Relaxed structures from a DFT study of Zn at the Σ9 (114)[1-10] symmetric tilt grain boundary in bcc W

They can include metastable forms and reference structures, such as a clean host or a free molecule. Learned potentials proposed many of the starting structures, and made any amorphous part.

A slab (W136Zn), relaxed in r2SCAN with the first 16 atoms held:
137
Lattice="8.9633 0 0 0 9.507 0 0 0 37.62" pbc="T T F"
W 1.118 1.803 18.178
W 5.6 1.803 18.178
W 3.359 6.556 18.178
W 7.84 6.556 18.178
W 3.359 2.422 19.539
W 7.84 2.422 19.539
W 1.118 7.175 19.539
W 5.6 7.175 19.539
W 1.118 4.515 19.801
W 5.6 4.515 19.801
W 3.359 9.269 19.801
W 7.84 9.269 19.801
W 1.118 1.886 20.932
W 5.6 1.886 20.932
W 3.359 6.64 20.932
W 7.84 6.64 20.932
Zn 1.112 4.384 5.685
W 3.316 2.453 6.487
W 7.869 2.454 6.489
W 1.108 7.034 6.498
W 5.588 7.037 6.504
W 3.35 4.952 7.119
W 7.839 4.953 7.119
W 1.114 0.097 7.179
W 5.595 0.124 7.15
W 1.115 2.821 7.816
W 5.594 2.869 7.752
W 3.36 7.605 7.789
W 7.83 7.604 7.789
W 3.366 0.751 8.494
W 7.825 0.752 8.493
W 1.113 5.507 8.537
W 5.595 5.51 8.538
W 3.362 3.423 9.328
W 7.831 3.424 9.328
W 1.115 8.18 9.311
W 5.597 8.18 9.309
W 5.596 1.301 10.043
W 1.114 1.293 10.067
W 3.357 6.053 10.057
W 7.834 6.052 10.058
W 1.114 3.921 10.803
W 5.596 3.924 10.795
W 3.36 8.687 10.796
W 7.835 8.687 10.796
W 3.357 1.806 11.527
W 7.835 1.807 11.528
W 1.115 6.557 11.54
W 5.596 6.56 11.54
W 3.356 4.452 12.295
W 7.838 4.452 12.295
W 1.115 9.205 12.288
W 5.597 9.209 12.285
W 1.116 2.344 13.044
W 5.598 2.345 13.041
W 3.357 7.097 13.046
W 7.838 7.098 13.045
W 3.357 0.23 13.774
W 7.839 0.23 13.774
W 1.116 4.983 13.776
W 5.598 4.983 13.775
W 3.357 2.863 14.519
W 7.839 2.863 14.519
W 1.116 7.617 14.523
W 5.597 7.618 14.522
W 1.116 0.738 15.262
W 5.598 0.738 15.261
W 3.357 5.493 15.264
W 7.837 5.493 15.264
W 1.116 3.401 16.029
W 5.598 3.401 16.029
W 3.357 8.155 16.029
W 7.838 8.155 16.029
W 3.357 1.266 16.787
W 7.838 1.266 16.788
W 1.116 6.018 16.786
W 5.598 6.019 16.786
W 3.359 3.977 17.467
W 7.84 3.977 17.467
W 1.118 8.731 17.467
W 5.6 8.731 17.466
W 3.359 4.044 21.601
W 7.84 4.044 21.601
W 1.118 8.797 21.601
W 5.6 8.797 21.601
W 3.358 1.349 22.343
W 7.84 1.349 22.344
W 1.117 6.102 22.343
W 5.599 6.102 22.343
W 1.117 3.485 23.084
W 5.599 3.485 23.084
W 3.358 8.238 23.084
W 7.84 8.238 23.084
W 1.118 0.824 23.851
W 5.6 0.824 23.851
W 3.359 5.578 23.85
W 7.84 5.578 23.85
W 3.359 2.948 24.574
W 7.84 2.948 24.574
W 1.118 7.701 24.574
W 5.599 7.702 24.574
W 3.358 0.308 25.32
W 7.839 0.308 25.321
W 1.117 5.061 25.32
W 5.599 5.061 25.32
W 1.116 2.419 26.071
W 5.598 2.419 26.071
W 3.357 7.173 26.071
W 7.839 7.173 26.071
W 3.357 4.536 26.821
W 7.839 4.536 26.821
W 1.117 9.29 26.821
W 5.598 9.29 26.821
W 3.357 1.912 27.556
W 7.838 1.912 27.556
W 1.116 6.665 27.556
W 5.598 6.665 27.556
W 1.117 4.037 28.29
W 5.598 4.037 28.29
W 3.358 8.79 28.29
W 7.839 8.79 28.29
W 1.116 1.366 29.101
W 5.598 1.366 29.101
W 3.357 6.119 29.101
W 7.838 6.119 29.101
W 3.357 3.467 29.841
W 7.839 3.467 29.841
W 1.116 8.22 29.841
W 5.598 8.22 29.841
W 3.355 0.738 30.454
W 7.836 0.738 30.454
W 1.114 5.491 30.454
W 5.596 5.491 30.454
W 1.114 2.981 31.109
W 5.596 2.981 31.109
W 3.355 7.734 31.109
W 7.836 7.734 31.109

A slab (W135Zn), relaxed in r2SCAN with the first 16 atoms held:
136
Lattice="8.9633 0 0 0 9.507 0 0 0 37.62" pbc="T T F"
W 1.118 1.803 18.178
W 5.6 1.803 18.178
W 3.359 6.556 18.178
W 7.84 6.556 18.178
W 3.359 2.422 19.539
W 7.84 2.422 19.539
W 1.118 7.175 19.539
W 5.6 7.175 19.539
W 1.118 4.515 19.801
W 5.6 4.515 19.801
W 3.359 9.269 19.801
W 7.84 9.269 19.801
W 1.118 1.886 20.932
W 5.6 1.886 20.932
W 3.359 6.64 20.932
W 7.84 6.64 20.932
W 3.35 2.369 6.505
W 7.832 2.369 6.505
W 1.109 7.122 6.505
W 5.591 7.121 6.505
W 1.112 0.128 7.159
W 5.594 0.128 7.159
W 3.353 4.882 7.159
W 7.835 4.882 7.159
W 1.114 2.858 7.776
W 5.595 2.857 7.776
W 3.355 7.611 7.776
W 7.836 7.611 7.776
W 3.354 0.754 8.51
W 7.836 0.754 8.51
W 1.114 5.508 8.511
W 5.595 5.508 8.511
W 3.356 3.424 9.322
W 7.837 3.424 9.322
W 1.115 8.178 9.322
W 5.596 8.178 9.322
W 1.114 1.3 10.057
W 5.596 1.3 10.057
W 3.355 6.054 10.057
W 7.836 6.054 10.057
W 1.115 3.927 10.799
W 5.596 3.927 10.799
W 3.356 8.681 10.799
W 7.837 8.681 10.799
W 3.355 1.804 11.534
W 7.837 1.804 11.534
W 1.114 6.558 11.534
W 5.596 6.558 11.534
W 3.356 4.452 12.291
W 7.837 4.452 12.29
W 1.115 9.206 12.29
W 5.597 9.206 12.29
W 1.116 2.344 13.044
W 5.598 2.344 13.044
W 3.357 7.098 13.044
W 7.838 7.098 13.045
W 3.357 0.229 13.773
W 7.839 0.229 13.773
W 1.117 4.983 13.773
W 5.598 4.983 13.773
W 3.357 2.862 14.521
W 7.839 2.862 14.521
W 1.116 7.616 14.521
W 5.598 7.616 14.521
W 1.116 0.737 15.262
W 5.598 0.737 15.262
W 3.357 5.491 15.262
W 7.838 5.491 15.262
W 1.116 3.4 16.028
W 5.598 3.4 16.028
W 3.357 8.154 16.029
W 7.839 8.154 16.029
W 3.357 1.264 16.786
W 7.839 1.264 16.787
W 1.116 6.018 16.786
W 5.598 6.018 16.786
W 3.359 3.976 17.466
W 7.84 3.977 17.466
W 1.118 8.73 17.467
W 5.6 8.73 17.467
W 3.359 4.041 21.603
W 7.841 4.042 21.604
W 1.119 8.798 21.603
W 5.6 8.797 21.603
W 3.358 1.35 22.344
W 7.84 1.347 22.346
W 1.117 6.102 22.34
W 5.601 6.102 22.34
W 1.115 3.483 23.084
W 5.601 3.483 23.085
W 3.358 8.236 23.087
W 7.84 8.24 23.083
W 5.599 0.825 23.849
W 3.359 5.575 23.843
W 1.119 0.825 23.85
W 7.84 5.578 23.851
W 3.359 2.942 24.584
W 7.84 2.946 24.581
W 1.117 7.703 24.578
W 5.601 7.704 24.578
W 3.359 0.306 25.323
W 7.84 0.307 25.333
W 1.116 5.062 25.314
W 5.599 5.063 25.313
W 1.12 2.42 26.073
W 5.597 2.42 26.073
W 3.358 7.177 26.069
W 7.839 7.177 26.067
W 3.358 4.524 26.796
W 7.84 4.532 26.826
W 1.121 9.293 26.825
W 5.594 9.294 26.824
W 3.357 1.886 27.589
W 7.839 1.909 27.571
W 1.106 6.667 27.559
W 5.61 6.668 27.56
W 1.118 4.034 28.286
W 5.599 4.035 28.286
W 3.359 8.776 28.307
W 7.84 8.782 28.307
W 3.358 6.08 29.012
W 1.098 1.389 29.089
W 5.616 1.39 29.09
W 7.84 6.132 29.095
W 3.356 3.469 29.825
W 1.165 8.223 29.835
W 5.55 8.223 29.836
W 7.84 3.488 29.868
W 7.838 0.719 30.44
W 1.136 5.543 30.48
W 5.579 5.542 30.479
Zn 3.357 0.744 30.602
W 1.126 2.995 31.096
W 5.586 2.998 31.095
W 3.356 7.342 31.094
W 7.839 7.703 31.094
